When the La₆Sn₃O₂ (112) surface in #65 is calculated with r2SCAN, the γ_surf is 0.71 J/m².